First-principles data

HSE06 gives higher manganese silicide Mn4Si7 (-0.8% axial strain in the [001] direction) (remark: doubtful) a hole mass (harmonic mean over directions) of 1.829 m_e.

PBEsol gives monoclinic ordered Co3Al2.5Ga1.5 (Pm) a density of states within about 0.4 eV of the Fermi level of 0.705 states/eV per atom.

LDA predicts that CaIn2Sb (P4/mmm) (remark: doubtful) has a mean Fermi velocity of 7.634 10⁵ m/s.

rVV10 predicts that VPt3S3Se5 (P3m1) (remark: without LO-TO splitting) has a highest zone-center phonon frequency of 306 cm⁻¹.

HSE06 predicts that rhombohedral CuTePSe (R3m) has a computed band gap of 0.28 eV.

HISS predicts that orthorhombic C3H5Cl5NNb (Pna21) has a computed band gap of 4.13 eV.

r2SCAN gives In4Se5S3 (Cm) (Cm order with 40% unlike pairs) (remark: doubtful: it includes the strain energy of another functional's geometry) an energy relative to the Cm order with 44% unlike pairs of -4.636 meV/atom.

r2SCAN predicts that MnZn2 (P4/mmm) (remark: not the ground state; doubtful) has a volume of 17.4 Å³ per atom.